zinc-blende boron phosphide(110) [F-43m, cubic], film thickness 9.6 Å
functional: HSE06@PBE
valence band maximum below the vacuum level: 6.02 eV

Bi2Sb2Se3Te3 [Cm, monoclinic], 2D slab, 1 ML
functional: PBE+D3
remark: doubtful
valence band maximum below the vacuum level: 5.58 eV